Compound  Case  Theory  Remark  Result
F-43m phase of ZnSe with I-for-Se substitution at 6.25% of the Se positions (doping level 1.4×10²¹ cm⁻³)  periodic array of neutral dopants, at the undoped r2SCAN lattice, no spin-orbit coupling  HSE06 on r2SCAN geometries  not checked against measurements  VBM shift upon doping, with host-core alignment -0.098 eV; valence-band-edge spectral weight after doping 97 %; proportion of the VBM wavefunction residing on I 3.5 %; change in CBM energy due to doping, with the host atom cores as reference -0.150 eV; spectral weight retained by the conduction band edge 96 %; CBM weight on I 1.8 %
β-phase Ga₂O₃ (C2/m) at a doping level of 3.2×10²¹ cm⁻³ (Mn substituting for 8.33% of the Ga atoms)  periodic array of neutral dopants, site beside 6 O, at the undoped r2SCAN lattice, site symmetry m, no spin-orbit coupling  LAK on r2SCAN geometries  not checked against measurements; another form is close in energy, and other methods may prefer it  VBM shift upon doping, with host-core alignment 0.006 eV; valence-band-edge spectral weight after doping 86 %; proportion of the VBM wavefunction residing on Mn 2.7 %; minority-spin VBM minus majority-spin VBM 0.026 eV; change in CBM energy due to doping, with the host atom cores as reference 0.205 eV; spectral weight retained by the conduction band edge 96 %
bromine-doped 2H-WSe₂ (P63/mmc) at a doping concentration of 2.0×10²¹ cm⁻³ (6.25% of Se sites)  bulk layered crystal, periodic array of neutral dopants, at the undoped r2SCAN+rVV10 lattice, no spin-orbit coupling  LAK on r2SCAN+rVV10 geometries  not checked against measurements  VBM shift upon doping, with host-core alignment -0.081 eV; valence-band-edge spectral weight after doping 96 %; proportion of the VBM wavefunction residing on Br 0.4 %; minority-spin VBM minus majority-spin VBM 0.108 eV; change in CBM energy due to doping, with the host atom cores as reference -0.212 eV; spectral weight retained by the conduction band edge 75 %
Zn-substituted InAlP₂ (P-4m2, 3.12% of Al atoms replaced, dopant density 3.4×10²⁰ cm⁻³)  ordered alloy, periodic array of neutral dopants, at the undoped r2SCAN lattice, no spin-orbit coupling  LAK on r2SCAN geometries  not checked against measurements  VBM shift upon doping, with host-core alignment 0.060 eV; valence-band-edge spectral weight after doping 93 %; proportion of the VBM wavefunction residing on Zn 1.5 %; change in CBM energy due to doping, with the host atom cores as reference 0.032 eV; spectral weight retained by the conduction band edge 99 %; CBM weight on Zn 0.3 %
InAlP₂ (P-4m2) with Ge replacing 1.56% of the P atoms, i.e. 3.4×10²⁰ Ge atoms per cm³  ordered alloy, periodic array of neutral dopants, at the undoped r2SCAN lattice, no spin-orbit coupling  r2SCAN  not checked against measurements  VBM shift upon doping, with host-core alignment 0.052 eV; valence-band-edge spectral weight after doping 78 %; proportion of the VBM wavefunction residing on Ge 7.5 %; minority-spin VBM minus majority-spin VBM -0.086 eV; change in CBM energy due to doping, with the host atom cores as reference 0.010 eV; spectral weight retained by the conduction band edge 99 %
bulk InSb (F-43m) in which 3.12% of the indium sites are occupied by aluminum (impurity density 4.5×10²⁰ cm⁻³)  periodic array of neutral dopants, at the undoped r2SCAN+rVV10 lattice, no spin-orbit coupling  TASK on r2SCAN geometries  not checked against measurements  VBM shift upon doping, with host-core alignment -0.019 eV; valence-band-edge spectral weight after doping 99 %; proportion of the VBM wavefunction residing on Al 0.2 %; change in CBM energy due to doping, with the host atom cores as reference 0.020 eV; spectral weight retained by the conduction band edge 100 %; CBM weight on Al 1.0 %
bulk AlAs (F-43m) in which 1.56% of the aluminum sites are occupied by germanium (impurity density 3.4×10²⁰ cm⁻³)  periodic array of neutral dopants, at the undoped r2SCAN lattice, no spin-orbit coupling  TASK on r2SCAN geometries  not checked against measurements  VBM shift upon doping, with host-core alignment -0.006 eV; valence-band-edge spectral weight after doping 100 %; proportion of the VBM wavefunction residing on Ge 0.4 %; minority-spin VBM minus majority-spin VBM 0.009 eV; change in CBM energy due to doping, with the host atom cores as reference -0.013 eV; spectral weight retained by the conduction band edge 99 %
diamond-structure Ge (Fd-3m) in which Se replaces 0.781% of the atoms (N_Se = 3.4×10²⁰ cm⁻³)  periodic array of neutral dopants, at the undoped r2SCAN lattice, no spin-orbit coupling, conduction band edge taken at L  TASK on r2SCAN geometries  not checked against measurements; its carriers are neither clearly free nor bound  VBM shift upon doping, with host-core alignment -0.055 eV; valence-band-edge spectral weight after doping 98 %; proportion of the VBM wavefunction residing on Se 0.9 %; change in CBM energy due to doping, with the host atom cores as reference -0.086 eV; spectral weight retained by the conduction band edge 89 %; CBM weight on Se 1.3 %
C-substituted GaAlAs₂ (P-4m2, 3.12% of Al atoms replaced, dopant density 3.4×10²⁰ cm⁻³)  ordered alloy, periodic array of neutral dopants, at the undoped r2SCAN lattice, no spin-orbit coupling  r2SCAN  not checked against measurements  VBM shift upon doping, with host-core alignment 0.003 eV; valence-band-edge spectral weight after doping 99 %; proportion of the VBM wavefunction residing on C 0.3 %; change in CBM energy due to doping, with the host atom cores as reference -0.039 eV; spectral weight retained by the conduction band edge 94 %; CBM weight on C 1.2 %
bulk GaP (F-43m) in which 3.12% of the gallium sites are occupied by indium (impurity density 7.7×10²⁰ cm⁻³)  periodic array of neutral dopants, at the undoped r2SCAN lattice, no spin-orbit coupling  HSE06 on r2SCAN geometries  not checked against measurements  VBM shift upon doping, with host-core alignment 0.015 eV; valence-band-edge spectral weight after doping 99 %; proportion of the VBM wavefunction residing on In 1.2 %; change in CBM energy due to doping, with the host atom cores as reference 0.001 eV; spectral weight retained by the conduction band edge 99 %; CBM weight on In 1.8 %
F-43m phase of BAs with Ge-for-As substitution at 6.25% of the As positions (doping level 2.3×10²¹ cm⁻³)  periodic array of neutral dopants, at the undoped r2SCAN lattice, no spin-orbit coupling  TASK on r2SCAN geometries  not checked against measurements  VBM shift upon doping, with host-core alignment 0.256 eV; valence-band-edge spectral weight after doping 96 %; proportion of the VBM wavefunction residing on Ge 6.7 %; change in CBM energy due to doping, with the host atom cores as reference 0.149 eV; spectral weight retained by the conduction band edge 99 %; CBM weight on Ge 2.5 %
2H-phase WSe₂ (P63/mmc) with 2.08% S-for-Se substitution (dopant concentration 6.7×10²⁰ cm⁻³)  bulk layered crystal, periodic array of neutral dopants, at the undoped r2SCAN+rVV10 lattice, no spin-orbit coupling  r2SCAN on r2SCAN+rVV10 geometries  not checked against measurements  VBM shift upon doping, with host-core alignment 0.006 eV; valence-band-edge spectral weight after doping 100 %; proportion of the VBM wavefunction residing on S 0.7 %; change in CBM energy due to doping, with the host atom cores as reference 0.008 eV; spectral weight retained by the conduction band edge 100 %; CBM weight on S 0.5 %
bulk GaSb (F-43m) in which 3.12% of the gallium sites are occupied by boron (impurity density 5.5×10²⁰ cm⁻³)  periodic array of neutral dopants, at the undoped r2SCAN+rVV10 lattice, no spin-orbit coupling  r2SCAN  not checked against measurements  VBM shift upon doping, with host-core alignment -0.007 eV; valence-band-edge spectral weight after doping 98 %; proportion of the VBM wavefunction residing on B 0.5 %; change in CBM energy due to doping, with the host atom cores as reference -0.080 eV; spectral weight retained by the conduction band edge 98 %; CBM weight on B 3.9 %
N-doped HfS₂ (P3̅m1), 2.08% N_S, 6.2×10²⁰ cm⁻³  bulk layered crystal, periodic array of neutral dopants, at the undoped r2SCAN+rVV10 lattice, no spin-orbit coupling  HSE06 on r2SCAN+rVV10 geometries  not checked against measurements  VBM shift upon doping, with host-core alignment 0.019 eV; valence-band-edge spectral weight after doping 96 %; proportion of the VBM wavefunction residing on N 0.2 %; change in CBM energy due to doping, with the host atom cores as reference 0.106 eV; spectral weight retained by the conduction band edge 95 %; CBM weight on N 0.3 %
heavily Se-doped In₂O₃ (Ia-3) with 1.04% substitution on the O sublattice (4.8×10²⁰ cm⁻³)  periodic array of neutral dopants, at the undoped r2SCAN lattice, no spin-orbit coupling  LAK on r2SCAN geometries  not checked against measurements  VBM shift upon doping, with host-core alignment -0.010 eV; valence-band-edge spectral weight after doping 94 %; proportion of the VBM wavefunction residing on Se 0.3 %; change in CBM energy due to doping, with the host atom cores as reference 0.047 eV; spectral weight retained by the conduction band edge 98 %; CBM weight on Se 0.6 %
In-substituted GaN (P63mc, Ga-site dopant fraction 6.25%, dopant concentration 2.7×10²¹ cm⁻³)  periodic array of neutral dopants, at the undoped r2SCAN lattice, no spin-orbit coupling  TASK on r2SCAN geometries  not checked against measurements  VBM shift upon doping, with host-core alignment 0.072 eV; valence-band-edge spectral weight after doping 90 %; proportion of the VBM wavefunction residing on In 4.4 %; change in CBM energy due to doping, with the host atom cores as reference -0.084 eV; spectral weight retained by the conduction band edge 99 %; CBM weight on In 4.1 %